1. amorphous Ga$_2$O$_3$, O atom (bonded to 3 Ga at 1.85 to 1.89 Å), pristine, quenched model 2: r²SCAN with semicore states (remark: such values missed their lab check; a learned potential made the glass) ¹⁷O QCC (C_Q) 5.37 MHz
2. non-crystalline In-Ga oxide of metal composition In:Ga = 1:5, Ga atom (neighbours O at 1.81, 1.86, 1.87 and 1.89 Å; nearest metal Ga at 2.89 Å; 4.01 Å from the defect) at an O vacancy (charge +1; the missing O was bonded to 3 Ga; nearest metals Ga at 1.2 Å, Ga at 1.8 Å, Ga at 3.3 Å, Ga at 3.6 Å and Ga at 3.6 Å): LAK on r²SCAN geometries (remark: a learned potential made the glass; this form is never the stable one in HSE06) s-channel spin population in the atom's projector augmented-wave sphere 0.020 electrons, p-electron spin moment of the atom within its PAW sphere 0.018 electrons, d contribution to the atomic spin moment inside the PAW sphere 0.001 electrons
3. amorphous InGaZnO$_4$ quenched at 3 K/ps, O atom (bonded to 2 In, 1 Ga and 1 Zn; 2.43 Å from the defect) at interstitial H (charge +1; as a hydroxyl; nearest metals Zn at 2.4 Å, Zn at 2.4 Å, In at 2.5 Å, Ga at 2.6 Å and Ga at 2.9 Å): LAK on r²SCAN geometries (remark: such values missed their lab check; a learned potential made the glass; includes a lasting rearrangement of the glass) ¹⁷O QCC (C_Q) -1.81 MHz
4. (OH + H)/Si$_{0.5}$Ge$_{0.5}$(100) (one Si–OH and one Ge–H per dimer, alternate sides of the row), etch step (*Ge)(*GeH)(*Si)Si(OH) + HF(g) + H2O(g) → (*Ge)(*GeH)SiF(OH) + *SiH + H2O(g) (HF breaking the Si-Si back bond, with H2O as the proton's relay), silicon atom with starting bonds of 1.66 Å to oxygen, 2.36 Å to silicon and 2.40 and 2.47 Å to germanium, losing the 2.36 Å bond, 1.22 nm² simulation cell: HSE06-D3(BJ)//r²SCAN+rVV10 (remark: not checked against measurements; one random arrangement of the alloy; other bonds change too) energy of the separated products relative to the separated reactants -0.83 eV, energy change on forming the adsorbed products from the separated reactants -1.27 eV, desorption energy E$_{des}$ of the volatile product 0.44 eV
5. dissociation of adsorbed Mo(CO)5 into adsorbed Mo(CO)4 and CO on the Si-terminated (112) surface of tetragonal MoSi2: harmonic transition-state theory on rev-vdW-DF2 (remark: this method missed its lab check on barriers) log10 k$_{fwd}$ (s⁻¹) at 200 °C 8.1, log10 k$_{fwd}$ (s⁻¹) at 300 °C 8.8, log10 k$_{fwd}$ (s⁻¹) at 400 °C 9.3, log10 of the backward rate constant in site⁻¹ s⁻¹ at 300 °C and unit coverages 6.3
6. the gas-phase reaction GaH2(NHMe) → GaH + MeNH2: transition-state theory on ωB97M-V//PBE0-D3(BJ) (remark: not checked against measurements) log10 of the first-order rate coefficient at the high-pressure limit, in s⁻¹, at 200 °C -15.7, log10 of the first-order rate coefficient at the high-pressure limit, in s⁻¹, at 300 °C -10.6, log10 of the first-order rate coefficient at the high-pressure limit, in s⁻¹, at 400 °C -7.0
7. cyclo[C(O)CH$_2$CH$_2$CHCHCH$_2$CH$_2$CH]* → cyclo[C(O)CH$_2$CHCHCHCH$_2$CH$_2$CH]* + H* on Cu(111): harmonic transition-state theory on r²SCAN+rVV10//rev-vdW-DF2 (remark: the same calculation in rev-vdW-DF2 missed its lab check on barriers) log10 k$_{fwd}$ (s⁻¹) at 200 °C 5.5, log10 k$_{fwd}$ (s⁻¹) at 300 °C 6.7, log10 k$_{fwd}$ (s⁻¹) at 400 °C 7.6, log10 of the backward rate constant in site⁻¹ s⁻¹ at 300 °C and unit coverages 6.7
8. reaction Pt(MeCp)(CH3)3(g) + 1/3 Si3H8(g) → PtSi(s) + cyclo[C(CH2)CHCHCHCH](g) + 3/2 C2H4(g) + 10/3 H2(g): CCSD(T) with measured sublimation enthalpies and rev-vdW-DF2's formation energy of the solid enthalpy of reaction at 298 K -0.57 eV
9. dimerized Si(100)-(2×1) surface saturated with one H atom per dimer atom, Si2H6 adsorbed, simulation cell cross-section 1.18 nm²: transition-state theory on ωB97M-V//r²SCAN+rVV10 (remark: not checked against measurements) log10 of the rate constant for non-dissociative desorption in s⁻¹ at 150 °C 11.0, log10 of the rate constant for non-dissociative desorption in s⁻¹ at 250 °C 11.9, log10 of the rate constant for non-dissociative desorption in s⁻¹ at 350 °C 12.5, log10 of the rate constant for non-dissociative desorption in s⁻¹ at 450 °C 12.9
10. alpha-quartz silica in P3$_2$21, O-site F, q = +1: r²SCAN Bader effective charge of an individual O atom at a distance of 3.6 Å from the defect center -1.61 e
11. Pca2₁ ZrO$_2$ with 3.12% C on the cation sites, zero pressure, single Zr$_{31}$CO$_{64}$ SQS realization, lowest switching path found with all atoms free to move independently, 32 f.u.: r²SCAN+rVV10 cell volume per cation at the saddle point 34.39 Å3, calculated bandgap (at the transition state) 4.41 eV
12. gaseous W(CO)(N2), name: carbonyl(dinitrogen)tungsten: ωB97M-V//ωB97X-D3(BJ) (remark: a ground state's spin is unsure) E$_{el}$(S = 1) − E$_{el}$(S = 2) 0.10 eV
13. two-atom system of uncharged Ar and Pb in free space, pair energy minus the sum of the isolated-atom energies, lowest state found: scalar-relativistic CCSD(T) (remark: not checked against measurements; lacks spin-orbit coupling, which matters here) interaction energy at a separation of 1.6 Å 19.97 eV, interaction energy at a separation of 1.8 Å 9.687 eV, interaction energy at a separation of 2 Å 4.664 eV, interaction energy at a separation of 2.2 Å 2.195 eV, interaction energy at a separation of 2.4 Å 0.984 eV, interaction energy at a separation of 2.6 Å 0.399 eV
14. perovskite CaTiO$_3$ supercell of 8 formula units with 2 Ti replaced by Ga and 1 O removed, stress-free Pm cell, most stable ordering found, pseudocubic frame with a ≤ b ≤ c, single-domain state at 0 K, strain held fixed: LDA (remark: the same calculation in r2SCAN+rVV10 missed its lab check; functionals disagree over twofold along one direction; the cell is polar, so this may be a frozen ferroelectric's response; r2SCAN+rVV10 overestimates undoped CaTiO3's permittivity) average static dielectric constant 80.5, static dielectric constant ε$_0$ in the a direction 61.5, static κ along the b axis 62.0, static permittivity parallel to the c axis 118
15. α-beryllium oxide, Be-site Sb: r²SCAN net atomic charge of Sb from Bader analysis, defect charge state -3 -0.60 e, net atomic charge of Sb from Bader analysis, defect charge state -4 -1.20 e, net atomic charge of Sb from Bader analysis, defect charge state -5 -1.89 e
16. diamond(100)-(2×1), with one H on each dimer atom, band of the bend of CH bonded to three C (the lower in wavenumber of 2 such; 8 modes per cell), supercell cross-section 1.0 nm²: r²SCAN+rVV10 (remark: less sure, as it couples to atoms that were held) intensity-weighted mean harmonic frequency 1155 cm^-1, ω$_{harm}$ (D in place of H) 960 cm^-1
17. two-atom system of uncharged Pd and Cd in free space, lowest state identified, atoms colliding head-on, vs. initial relative kinetic energy: scalar-relativistic CCSD(T) (remark: not checked against measurements) minimum internuclear distance at a collision energy of 1 eV 2.047 Å, minimum internuclear distance at a collision energy of 3 eV 1.921 Å, minimum internuclear distance at a collision energy of 10 eV 1.717 Å, minimum internuclear distance at a collision energy of 30 eV 1.490 Å, minimum internuclear distance at a collision energy of 100 eV 1.211 Å, minimum internuclear distance at a collision energy of 300 eV 0.952 Å
18. β-Si$_3$N$_4$(0001) bearing 6.0 OH groups and 6.0 NH groups per nm², reaction O-H* + Hf(NMe2)4 → O-Hf(NMe2)3* + HNMe2 (first ligand exchange), periodic surface cell, 1.50 nm²: r²SCAN+rVV10 (remark: not checked against measurements) E$_{ads}$ before reaction (negative = bound) -0.90 eV, overall reaction energy, from separated reactants to separated products -1.56 eV, pre-desorption reaction energy, from separated reactants to adsorbed products -2.01 eV, desorption energy of the gas-phase product 0.45 eV
19. amorphous Al$_2$O$_3$ surface with an OH density of 7.2 nm⁻², reaction Hf(MeCp)2Me2 → Hf(MeCp)2Me* + Me* (Hf(MeCp)2Me2 = dimethylbis(methylcyclopentadienyl)hafnium), simulation cell cross-section 2.22 nm²: ωB97M-V//r²SCAN+rVV10 (remark: r2SCAN+rVV10 missed its lab check on barriers; a lower path may exist; one patch of a glass that a learned potential made; the slab has a lower form) apparent activation energy relative to the separated reactants -0.14 eV
20. iridium in Fm-3m, free-standing [110] nanowire (d = 1.24 nm), 23 atoms/cell, 300 K, I ∥ wire axis: PBEsol + non-self-consistent spin-orbit coupling on rescaled r²SCAN geometries (remark: not checked against measurements; functionals differ widely on its moments; its moments gain little, and may vanish with more k-points) ballistic quantum conductance at ΔE$_F$ = -0.2 eV 20.6 G₀, ballistic quantum conductance at ΔE$_F$ = -0.1 eV 21.9 G₀, ballistic quantum conductance at ΔE$_F$ = +0.1 eV 21.0 G₀, ballistic quantum conductance at ΔE$_F$ = +0.2 eV 22.2 G₀
21. BuPO3H2 adsorbed on TiN(111), with a full layer of O in the places of the next N, not dissociated, surface concentration 0.68E14 cm-2: vdW-DF2 (remark: not checked against measurements; an idealized termination; at best metastable, as a reacted form is lower in r2SCAN+rVV10; a bond of the surface opens) adsorption energy E$_{ads}$ (negative = exothermic) -2.36 eV
22. non-crystalline Ga-Zn oxide of metal composition Ga:Zn = 1:1, O atom (neighbours Ga at 1.82 Å (which has 3 O), Zn at 1.98 Å (4 O), Zn at 2.02 Å (5 O), Zn at 2.34 Å (5 O); 3.15 Å from the defect) at an O vacancy (charge +1; the missing O was bonded to 2 Ga and 1 Zn; nearest metals Ga at 1.8 Å, Zn at 2.2 Å, Ga at 2.9 Å, Zn at 2.9 Å and Ga at 3.2 Å): HSE06 on r²SCAN geometries (remark: not checked against measurements; a learned potential made the glass; this form is never the stable one in HSE06) ¹⁷O a$_{iso}$ -44.1 MHz, principal value of A(¹⁷O) with the smallest magnitude -31.9 MHz, principal ¹⁷O hyperfine coupling constant of intermediate magnitude -32.5 MHz, ¹⁷O hyperfine tensor eigenvalue of greatest magnitude -67.9 MHz
23. ion-pair production in the gas phase (e + ZnFCl → ZnF⁺ + Cl⁻ + e): ωB97M-V//ωB97X-D3(BJ) (remark: not checked against measurements) reaction threshold energy from thermochemistry at 0 K 10.19 eV
24. amorphous In$_2$O$_3$, In atom (bonded to 5 O; 2.68 Å from the defect) at interstitial H (charge -1; as H on metal; nearest metals In at 1.9 Å, In at 1.9 Å, In at 2.7 Å, In at 2.7 Å and In at 3.4 Å): r²SCAN (remark: such values missed their lab check, which had only other elements; a learned potential made the glass; usually not the lowest form at this charge; includes a lasting rearrangement of the glass) indium-115 quadrupolar coupling C_Q 192 MHz, EFG tensor asymmetry 0.01
25. V_O containing one H in amorphous In_10Ga_1Zn_1O_x, site-averaged: DD-PBE0 + transition-state theory with r²SCAN prefactors (remark: a learned potential made the glass; not checked against measurements; in r2SCAN it would probably ionise first at some sites) log10(k/s⁻¹) of the lowest-barrier metal-to-metal H hop at 100 °C, q = +1 -8.6, log10(k/s⁻¹) of the lowest-barrier metal-to-metal H hop at 250 °C, q = +1 -2.3, log10(k/s⁻¹) of the lowest-barrier metal-to-metal H hop at 400 °C, q = +1 1.2
26. ordered Hf$_{0.5}$Zr$_{0.5}$O$_2$ in Cmmm, Zr-site Co: r²SCAN (remark: this charge state isn't settled) Co–O nearest-neighbour bond length for charge +3 1.85 Å, Co displacement from the ideal lattice site, charge state +3 0.00 Å
27. gaseous Ru(O2CH), name: (formato)ruthenium: r²SCAN-D4//ωB97X-D3(BJ) (remark: not checked against measurements; not a one-electron transition, so may not be a spectrum's first strong band) VEA 1.13 eV, vertical electron detachment energy of the anion 1.51 eV
28. a-In–Ga–Zn–O with cation ratio In:Ga:Zn = 2:1:1, O atom (neighbours Ga at 1.91 Å (which has 5 O), In at 2.05 Å (5 O), In at 2.25 Å (6 O), In at 2.36 Å (6 O)), defect-free, melt-quenched sample 3, broadened by 1 eV, energy scale aligned to the experimental peak of ZnO: r²SCAN with a full core hole (remark: such values missed their lab check; a learned potential made the glass) O K-edge XANES onset energy at σ = 0.25 Mb 531.37 eV, centre of gravity of the oxygen K-edge X-ray absorption spectrum over 528–548 eV 538.97 eV, photon energy of the 1st of 3 absorption maxima at the oxygen K edge 534.7 eV, O K-edge absorption peak energy (2nd of 3 peaks) 539.9 eV, O K-edge absorption peak energy (3rd of 3 peaks) 547.2 eV
29. initially clean W(110) after adsorption of 14.2 O atoms per nm², 0.85 nm^2 surface supercell: r²SCAN+rVV10 initial mean Bader charge of surface W later bonded to 3 added O -0.07 e, avg. Bader partial charge, surface W carrying 3 added O, after modification 1.05 e, avg. W-W back bond length, surface before modification, intact bonds, surface W with 3 added O 2.717 Å, mean d(W–W) of intact back bonds, post-modification, surface W with 3 added O 2.739 Å
30. hydroxylated m-ZrO$_2$(001), OH_br density = 7.5 nm⁻² (br = bridging), reaction O-H* + HfCl4 → O-HfCl3* + HCl (first ligand exchange), periodic surface cell, 1.07 nm²: RPBE//r²SCAN+rVV10 (remark: r2SCAN+rVV10 missed its lab check on barriers; a higher saddle may lie on the way; a lower path may exist; the saddle covers only a later part of the step) surface reaction barrier from the adsorbed reactant, E$_{act}$ 1.56 eV, TS energy vs. separated reactants 0.97 eV, barrier for the back reaction of the adsorbed products 0.70 eV
31. dissociative electron attachment to gas-phase HNO$_3$ yielding O⁻ and HONO, parent molecule: nitric acid: r²SCAN-D4//ωB97X-D3(BJ) (remark: not checked against measurements) reaction threshold energy from thermochemistry at 0 K 2.01 eV
32. bare Mo(110), inhibitor layer of phenol (bound by phenol → C6H5O* + ½ H2), 1.54 nm² cell: RPBE//r²SCAN+rVV10 (remark: r2SCAN+rVV10 missed its lab check on layers' densities and losses) saturation coverage θ$_{sat}$ (filled until no sites remain or further molecules gain over 2.0 eV less than the first) 3.3 molecules per nm²